First-principles data

Crystal & Space group & Case & Theory & Result \\
\hline
Cd2HgSe3 & No. 44 & - & MACE-MPA-0 (machine-learned potential) & Hill-averaged shear modulus GH 12.75 GPa; E_VRH 34.46 GPa; Voigt-Reuss-Hill Poisson ratio ν_VRH 0.351; polycrystalline P-wave velocity 3.043 km s⁻¹; polycrystalline transverse sound velocity 1.458 km s⁻¹; elastic-constant Debye temperature TD 156.2 K \\
SbS & No. 164 & +0.5% (0001) biaxial strain & vdW-DF3-opt2 & volume per atom 25.4 Å³/atom \\
trizinc diarsenide (Zn3As2) & No. 164 & - & DFT (r2SCAN) & density of states N(E) averaged over approximately EF ± 0.2 eV 0.191 states/eV per atom \\
TaPd7 & I4/mmm & +3% biaxial strain in the (110) plane, other dimensions held & EAM (force field) & strain energy per atom 28.91 meV/atom; half-trace of the in-plane stress tensor (compression negative) 9.253 GPa \\
MgZrCo2 & No. 225 & +3% (110) biaxial strain & DFT (r2SCAN) & mass per unit volume 6.505 g/cm³; average nearest-neighbor distance ⟨dNN⟩ 2.641 Å; shortest Co nearest-neighbour distance 2.640 Å; first-shell Co bond distance (max.) 2.732 Å; lattice strain perpendicular to the (110) planes -2.117 % \\
S & R-3m & - & DFT (LDA) & density of states N(E) averaged over approximately EF ± 0.2 eV 0.817 states/eV per atom; average Fermi velocity 4.546 10⁵ m/s \\
C5N4 & No. 161 & - & HSE12 & photon energy at which the absorption coefficient reaches 10 μm⁻¹ 8.396 eV; optical reflectance for 589 nm light 5.964 %; optical constant n at 589 nm 1.646; extinction coefficient k at 589 nm 0.000; optical constant n at 193 nm 1.880; extinction coefficient k at 193 nm 0.000 \\
Sr3Ga2As4 & C2/c & -0.8% biaxial strain in the (100) plane & DFT (r2SCAN) & volume per atom 26.8 Å³/atom \\
FeTeCl7 & No. 1 & - & rev-vdW-DF2 & magnetic moment per atom 0.56 μ_B/atom \\
CuCN2 & R-3m & -1.5% uniaxial strain along [0001] & DFT (r2SCAN) & length of lattice vector a 3.184 Å; lattice parameter c 13.75 Å; mass per unit volume 4.273 g/cm³; average nearest-neighbor distance ⟨dNN⟩ 1.454 Å; shortest N nearest-neighbour distance 1.231 Å; first-shell N bond distance (max.) 1.231 Å \\
HfMo2S8 & No. 164 & - & rev-vdW-DF2 & electron band mass 0.83 mₑ \\
Au3Zn8 & C2/m & - & DFT-PBEsol & calculated band gap Eg 0.00 eV \\